Computed values

crystal; case; method; nearest-neighbor Mo-N distance (charge state +3) [Å]; Mo dopant offset from the lattice site at q = +3 [Å]
InN; molybdenum-for-indium substitution; DFT-r2SCAN; 1.88; 0.01